Simulation summary

r²SCAN on HSE06 geometries gives a defect pair of a substitutional vanadium impurity at the Si site and a C self-interstitial in 4H-SiC (4H polytype, charge 0, spin 1/2, on the quasi-cubic site of Si, about Cs symmetry, nucleus: Si with 4 C at 1.85 to 1.89 Å, 3.33 Å from the atom with the most spin, mean of 2 alike) (remark: the isotropic part lacks core polarization) a ²⁹Si Fermi contact term of -88.2 MHz and a silicon-29 dipolar hyperfine coupling constant (A∥ − A_iso)/2 of -8.17 MHz.

r²SCAN on HSE06 geometries predicts that the Bi_Si–C_Si complex in Si-I (charge 0, spin 1/2, about C3v symmetry, nucleus: Si with 4 Si at 2.35 to 2.36 Å, 9.35 Å from the atom with the most spin, mean of 3 alike) (remark: rough, as it's sensitive to the k-mesh; the isotropic part lacks core polarization) has a ²⁹Si Fermi contact term of -11.8 MHz and a silicon-29 dipolar hyperfine coupling constant (A∥ − A_iso)/2 of -0.18 MHz.